tungsten disulfide (#160), under 3 GPa pressure
functional: GW (G0W0 from PBE)
theoretical band gap: 1.20 eV
experiment: WS2 (3R, R3m) at ambient pressure: optical gap 2.07 eV

ordered NaTa0.5Nb0.5O3 (#225)
functional: SCAN
theoretical band gap: 2.44 eV

In4As3Sb (Amm2)
functional: HSE06
remark: doubtful: the step to a band edge, which was taken from another method's bands, may not hold here
theoretical band gap: 0.00 eV

ordered Sn0.25Si0.25Ge0.5 (#160)
functional: LDA
formation energy: 0.08 eV per atom

ordered MoSe1.5Te0.5 (#156), -3% equibiaxial strain in (0001)
functional: PBE+D3(BJ)
lattice constant a: 3.231 Å
lattice constant c: 13.13 Å
density: 7.780 g/cm³
mean distance to the nearest neighbour: 2.545 Å
shortest distance from Te to its first shell of neighbours: 2.694 Å
longest distance from Te to its first shell of neighbours: 2.694 Å

ordered WS1.25Te0.75 (#6)
functional: SevenNet-0+D3(BJ) (machine-learned potential)
remark: without LO-TO splitting
highest zone-center phonon frequency: 400 cm⁻¹

C1 N1 Nb1 Zr1 (#160), +2% (0001) biaxial strain, out-of-plane dimension fixed
functional: PBEsol
density of states within about 0.2 eV of the Fermi level: 0.350 states/eV per atom
mean Fermi velocity: 6.506 10⁵ m/s
mean in-plane stress, positive in tension: 12.39 GPa

Ga6Al2P7As (P3m1)
functional: PBEsol
hole mass (harmonic mean over directions): 0.321 m_e